First-principles data

## Gd2O3 (Ia-3)
PBEsol+U results
maximum local spin moment: 6.848 μ_B

## LuNi2Si2 (I4/mmm)
SCAN results
computed electronic band gap: 0.0 eV

## monoclinic SnGeSi4N8 (Pm, monoclinic)
MACE-MPA-0 (machine-learned potential) results
isotropic shear modulus μ (Hill approximation): 76.21 GPa
Young's modulus (Voigt–Reuss–Hill average): 200.7 GPa
VRH Poisson's ratio: 0.317
Vickers hardness (empirical model): 11.51 GPa
polycrystalline longitudinal sound velocity: 8.284 km/s
shear sound speed (polycrystalline): 4.289 km/s

## KI (P63/mmc), at 1 GPa
GW (G0W0@PBE) results
computed E_g (direct): 5.945 eV
measured: KI (rocksalt, Fm-3m) at ambient pressure: band gap = 6.3 eV (80 K, direct, Γ15(3/2)-Γ1 interband threshold, optical absorption)

## hexagonal calcium iron nitride (Ca3FeN3) (P63/m, hexagonal)
DFT (PBE) results
maximum local spin moment: 1.586 μ_B

## ZrTiSe3Te, sheet
PET-OMat-S (machine-learned potential) results
ΔE_f: -1.1 eV/atom

## trigonal Ta6CN2 (P312, trigonal), -1.6% (10-10) biaxial strain
DFT (PBE) results
computed electronic band gap: 0.0 eV

## monoclinic Al2SeS (Cm, monoclinic)
HSE06@PBE results
computed electronic band gap: 2.0 eV

## 3C-BaRuO3, [110]–[001] shear strain: +1.5%
DFT (PBEsol) results
DOS within ~0.2 eV of E_F: 0.677 states/eV per atom
spin polarization P close to the Fermi level: 3.70 %
maximum local spin moment: 0.648 μ_B
elastic strain energy: 0.821 meV per atom
shear stress: 1.389 GPa

## orthorhombic intermetallic Re3Mn3Pt2 (Amm2, orthorhombic)
DFT (PBEsol) results
ΔE_f: -0.2 eV/atom

## rhombohedral intermetallic PtAu2CdZn4 (R-3m, rhombohedral)
MACE-MPA-0 (machine-learned potential) results
elastic tensor component C11: 142.6 GPa
elastic tensor component C12: 95.71 GPa
elastic tensor component C13: 60.37 GPa
elastic tensor component C33: 140.7 GPa
elastic tensor component C44: 2.78 GPa

## trigonal intermetallic Au5Pd3Sn8 (P-3m1, trigonal), -1.5% (0001) biaxial strain
WC results
computed electronic band gap: 0.0 eV

## tetragonal tin oxide (SnO2) (P42/nmc, tetragonal)
DFT (PBE) results
computed electronic band gap: 1.0 eV
measured: SnO2 (P42/mnm): band gap = 3.6 eV (bulk)

## monoclinic cesium vanadium sulfide (Cs4V2S5) (Cm, monoclinic), -1.6% (010) biaxial strain
PET-OMat-S (machine-learned potential) results
elastic strain energy: 1.402 meV per atom
average in-plane normal stress (+ tensile, − compressive): -0.289 GPa

## TiCrCSi (R3m)
WC results
computed electronic band gap: 0.0 eV

## orthorhombic ZrSi2O6 (C222, orthorhombic), under 1.5 GPa
PBE0@PBE results
computed E_g (direct): 7.814 eV

## rhombohedral BiMn2SbO6 (R3, rhombohedral), +1.5% (0001) biaxial strain
DFT (PBEsol) results
strain component in the direction normal to (0001): -1.174 %

## cubic calcium titanium manganese oxide (Ca2TiMnO6) (Fm-3m, cubic)
SevenNet-0 (machine-learned potential) results
remark: not the ground state; without LO-TO splitting
highest phonon wavenumber at q = 0 (without LO–TO splitting): 807 cm-1

## Ta3SnTe6 (P63/mcm)
DFT (r2SCAN) results
remark: doubtful
DOS within ~0.4 eV of E_F: 0.357 states/eV per atom

## rhombohedral lithium zirconium iridium boride (Li3Zr2Ir3B) (R3m, rhombohedral)
DFT (PBEsol) results
lattice parameter a: 5.686 Å
lattice parameter c: 13.27 Å
density: 10.60 g cm⁻³
average nearest-neighbour interatomic distance: 2.223 Å
smallest first-neighbour distance of zirconium: 2.634 Å
maximum first-shell Zr–neighbour separation r_max: 2.921 Å

## tetragonal intermetallic FeCo6Pt7 (P4/mmm, tetragonal), -1% (001) biaxial strain
MACE-MPA-0 (machine-learned potential) results
V/N: 13 A^3/atom

## zinc-blende CuCl (F-43m, cubic), uniaxial strain ∥ [110]: +4.5%
DFT (PBE) results
elastic strain energy: 4.085 meV per atom
tension-positive uniaxial stress: 1.611 GPa

## FeTaS4 (P-6m2), +3% biaxial strain in the (0001) plane
WC results
net magnetization: 0.3 Bohr magnetons per atom

## orthorhombic lead tin telluride (PbSnTe2) (Pmma, orthorhombic), +1% biaxial strain parallel to (001), zero out-of-plane strain
DFT (r2SCAN) results
average nearest-neighbour interatomic distance: 3.250 Å
smallest first-neighbour distance of tin: 3.226 Å
maximum first-shell Sn–neighbour separation r_max: 3.252 Å

## GeSi3 (R3m), -0.75% biaxial strain in the (0001) plane
Tersoff (force field) results
V/N: 20 A^3/atom

## Heusler MnCo2Sb (Fm-3m, cubic)
DFT (PBEsol) results
maximum local spin moment: 3.401 μ_B
VRH Poisson's ratio: 0.316
polycrystalline longitudinal sound velocity: 5.469 km/s
shear sound speed (polycrystalline): 2.837 km/s
Debye temperature (elastic): 401.8 K

## hcp Ta (P63/mmc)
DFT (PBEsol) results
DOS within ~0.2 eV of E_F: 1.253 states/eV per atom
mean magnitude of the group velocity on the Fermi surface: 4.798 10⁵ m/s
total energy with respect to the body-centered cubic phase: 295.1 meV per atom

## orthorhombic titanium vanadium niobium oxide (TiV2NbO8) (Immm, orthorhombic)
DFT (r2SCAN) results
DOS within ~0.4 eV of E_F: 0.334 states/eV per atom
spin polarization P close to the Fermi level: 96.91 %
maximum local spin moment: 1.395 μ_B

## titanium bromide (TiBr3), sheet, same cell size and shape as TiCl3
DFT (r2SCAN) results
maximum local spin moment: 0.883 μ_B

## tetragonal intermetallic V2AuGa (P4/mmm, tetragonal)
revPBE results
remark: doubtful
V/N: 15 A^3/atom

## orthorhombic tin hafnium titanium oxide (Sn2HfTiO6) (Amm2, orthorhombic)
DFT (PBEsol) results
lowest ω_opt(Γ) (< 0 if imaginary): -99.56 cm-1
⟨ε_∞⟩: 6.735

## trigonal Cd4Se3Te (P3m1, trigonal), +2.4% biaxial strain parallel to (0001), zero out-of-plane strain
bond-order (force field) results
elastic strain energy: 10.87 meV per atom
average in-plane normal stress (+ tensile, − compressive): 2.350 GPa